tetragonal AlYN₂ [I-42d, no. 122] / r2SCAN / magnetic moment: 0.00 μB/atom
orthorhombic zirconium pentatelluride [Cmcm, no. 63] / optB86b-vdW / magnetic moment: 0.00 μB/atom